First-principles data

the gas-phase dissociative electron attachment e⁻ + AlH3(SMe2) → AlH2(SMe2) + H⁻ was studied in ωB97M-V//ωB97X-D3(BJ) (remark: not checked against measurements), where its thermodynamic energy threshold E_thr at 0 K equals 2.98 eV.
Within r2SCAN-D4//ωB97X-D3(BJ), the gas-phase dissociative ionization e⁻ + RhMe2 → RhMe⁺ + CH3 + 2 e⁻ (remark: not checked against measurements) is found to have a thermodynamic energy threshold E_thr at 0 K of 10.34 eV.
Within ωB97M-V//ωB97X-D3(BJ), the electron-induced dipolar dissociation of gaseous GaClBr₂ into Br⁻ and GaClBr⁺ (remark: not checked against measurements) is found to have a thermodynamic energy threshold E_thr at 0 K of 8.16 eV.
the gas-phase ion-pair formation e⁻ + GaHF → GaF⁺ + H⁻ + e⁻ was studied in CCSD(T)//ωB97X-D3(BJ) (remark: not checked against measurements), where its thermodynamic energy threshold E_thr at 0 K equals 10.71 eV.
Within CCSD(T)//ωB97X-D3(BJ), the gas-phase dissociative ionization e⁻ + AlMe2(NMe2) → AlMe(NMe2)⁺ + CH3 + 2 e⁻ (remark: not checked against measurements) is found to have a thermodynamic energy threshold E_thr at 0 K of 9.83 eV.
Within CCSD(T)//ωB97X-D3(BJ), the gas-phase dissociative ionization e⁻ + GeMeF3 → GeF3⁺ + CH3 + 2 e⁻ (remark: not checked against measurements) is found to have a thermodynamic energy threshold E_thr at 0 K of 13.79 eV.
non-resonant production of the Be⁺/I⁻ ion pair by electron impact on gaseous BeI was studied in B2GP-PLYP-D3(BJ)//ωB97X-D3(BJ) (remark: not checked against measurements), where its thermodynamic energy threshold E_thr at 0 K equals 8.43 eV.
the gas-phase dissociative ionization e⁻ + GeH3(OiPr) → GeH2(OiPr) + H⁺ + 2 e⁻ was studied in CCSD(T)//ωB97X-D3(BJ) (remark: not checked against measurements), where its thermodynamic energy threshold E_thr at 0 K equals 17.13 eV.
the gas-phase ion-pair formation e⁻ + MoO(OMe) → MoO⁻ + OCH3⁺ (rearranged) + e⁻ was studied in B2GP-PLYP-D3(BJ)//ωB97X-D3(BJ) (remark: not checked against measurements; a ground state's spin is unsure), where its thermodynamic energy threshold E_thr at 0 K equals 10.76 eV.
Within B2GP-PLYP-D3(BJ)//ωB97X-D3(BJ), the gas-phase electron-impact dissociative ionization e + RuO₂F₂ → RuO₂F⁺ + F + 2e (remark: not checked against measurements; the double hybrid and the other functionals disagree; a ground state's spin is unsure; spin-contaminated) is found to have a thermodynamic energy threshold E_thr at 0 K of 15.17 eV.
Within PBE0-D3(BJ)//ωB97X-D3(BJ), the gas-phase dissociative ionization e⁻ + Zr(OiPr) → Zr + OiPr⁺ (rearranged) + 2 e⁻ (remark: not checked against measurements; an atom's spin-orbit lowering may be too small) is found to have a thermodynamic energy threshold E_thr at 0 K of 10.47 eV.
Within B2GP-PLYP-D3(BJ)//ωB97X-D3(BJ), the dissociative attachment process e + RuO₃F₂ → F⁻ + RuO₃F in the gas phase (remark: not checked against measurements; the double hybrid and the other functionals disagree) is found to have a thermodynamic energy threshold E_thr at 0 K of -2.30 eV.
Within r2SCAN-D4//ωB97X-D3(BJ), the gas-phase electron-impact dissociative ionization e + AlOF₂ → AlF₂⁺ + O + 2e (remark: not checked against measurements) is found to have a thermodynamic energy threshold E_thr at 0 K of 13.36 eV.
the gas-phase dissociative ionization e⁻ + SnHMe2 → SnMe2⁺ + H + 2 e⁻ was studied in ωB97M-V//ωB97X-D3(BJ) (remark: not checked against measurements), where its thermodynamic energy threshold E_thr at 0 K equals 9.61 eV.
the gas-phase ion-pair formation e⁻ + InMe2(vinyl) → InMe(vinyl)⁺ + CH3⁻ + e⁻ was studied in r2SCAN-D4//ωB97X-D3(BJ) (remark: not checked against measurements), where its thermodynamic energy threshold E_thr at 0 K equals 8.53 eV.
Within B2GP-PLYP-D3(BJ)//ωB97X-D3(BJ), the gas-phase dissociative ionization e⁻ + CrO3 → CrO2⁺ + O + 2 e⁻ (remark: not checked against measurements) is found to have a thermodynamic energy threshold E_thr at 0 K of 14.54 eV.
Within ωB97M-V//ωB97X-D3(BJ), gas-phase CF₃⁺ formation via e⁻ + SnH(CF₃) → SnH + CF₃⁺ + 2e⁻ (remark: not checked against measurements) is found to have a thermodynamic energy threshold E_thr at 0 K of 11.31 eV.
the gas-phase dissociative electron attachment e⁻ + RuCp(allyl)(CO) → Ru(allyl)(CO)⁻ + Cp was studied in B2GP-PLYP-D3(BJ)//ωB97X-D3(BJ) (remark: not checked against measurements; a ground state's spin is unsure), where its thermodynamic energy threshold E_thr at 0 K equals 3.26 eV.
the gas-phase ion-pair formation e⁻ + Mo(iPrCp)H2 → MoH2⁺ (rearranged) + iPrCp⁻ + e⁻ was studied in r2SCAN-D4//ωB97X-D3(BJ) (remark: not checked against measurements), where its thermodynamic energy threshold E_thr at 0 K equals 8.92 eV.
the gas-phase dissociative electron attachment e⁻ + C3F8 → n-C3F7⁻ + F (parent molecule: octafluoropropane) was studied in r2SCAN-D4//ωB97X-D3(BJ) (remark: not checked against measurements), where its thermodynamic energy threshold E_thr at 0 K equals 3.41 eV.
Within B2GP-PLYP-D3(BJ)//ωB97X-D3(BJ), the gas-phase dipolar dissociation e⁻ + Ru(C₄H₆)(CO)₂ → Ru(C₄H₆)(CO)⁻ + CO⁺ + e⁻ (ligand: butadiene) (remark: not checked against measurements) is found to have a thermodynamic energy threshold E_thr at 0 K of 15.11 eV.
Within B2GP-PLYP-D3(BJ)//ωB97X-D3(BJ), the gas-phase dissociative electron attachment e⁻ + AlCl2(hfac) → AlCl(hfac)⁻ + Cl (hfac: hexafluoroacetylacetonato) (remark: not checked against measurements; a ground state's spin is unsure) is found to have a thermodynamic energy threshold E_thr at 0 K of 2.71 eV.
Within B2GP-PLYP-D3(BJ)//ωB97X-D3(BJ), electron-attachment-induced fragmentation of gaseous In(NCO) into NCO⁻ and a neutral indium atom (remark: not checked against measurements) is found to have a thermodynamic energy threshold E_thr at 0 K of 0.73 eV.
Within r2SCAN-D4//ωB97X-D3(BJ), the gas-phase ion-pair formation e⁻ + Si(OMe)(OEt) → Si(OMe)⁺ + OEt⁻ + e⁻ (remark: not checked against measurements) is found to have a thermodynamic energy threshold E_thr at 0 K of 9.37 eV.
Within r2SCAN-D4//ωB97X-D3(BJ), the dissociative attachment process e + TiOF → O⁻ + TiF in the gas phase (remark: not checked against measurements; an electronic state is unsure) is found to have a thermodynamic energy threshold E_thr at 0 K of 5.44 eV.
the gas-phase dissociative electron attachment e⁻ + Bi(NMe2) → Bi⁻ + NMe2 was studied in B2GP-PLYP-D3(BJ)//ωB97X-D3(BJ) (remark: not checked against measurements; a ground state's spin is unsure), where its thermodynamic energy threshold E_thr at 0 K equals 0.57 eV.
Within PBE0-D3(BJ)//ωB97X-D3(BJ), the electron-induced dipolar dissociation of gaseous GaH₂(OH) into H⁻ and GaH(OH)⁺ (remark: not checked against measurements) is found to have a thermodynamic energy threshold E_thr at 0 K of 9.93 eV.
the gas-phase ion-pair formation e⁻ + Nb(NtBu)Cl2 → Nb(NtBu)Cl⁺ + Cl⁻ + e⁻ was studied in B2GP-PLYP-D3(BJ)//ωB97X-D3(BJ) (remark: not checked against measurements), where its thermodynamic energy threshold E_thr at 0 K equals 8.21 eV.
Within ωB97M-V//ωB97X-D3(BJ), the gas-phase dissociative electron attachment e⁻ + SbMe2(SMe) → SbMe2⁻ + SMe (remark: not checked against measurements) is found to have a thermodynamic energy threshold E_thr at 0 K of 1.67 eV.
the electron-induced dipolar dissociation of gaseous Co(OH)₂ into Co(OH)⁺ and OH⁻ was studied in CCSD(T)//ωB97X-D3(BJ) (remark: not checked against measurements), where its thermodynamic energy threshold E_thr at 0 K equals 10.67 eV.
the electron-induced dipolar dissociation of gaseous Ir(PF₃)₄ into Ir(PF₃)₃⁺ and PF₃⁻ was studied in PBE0-D3(BJ)//ωB97X-D3(BJ) (remark: not checked against measurements), where its thermodynamic energy threshold E_thr at 0 K equals 9.56 eV.
Within r2SCAN-D4//ωB97X-D3(BJ), the gas-phase dissociative ionization e⁻ + ZrCp(NMe2) → ZrCp⁺ + NMe2 + 2 e⁻ (remark: not checked against measurements) is found to have a thermodynamic energy threshold E_thr at 0 K of 9.10 eV.